Calculated properties

Cs2NaInCl6 (Fm-3m) by G0W0@r2SCAN => computed excess of the least direct gap over the band gap by G0W0, before the exciton 0.00 eV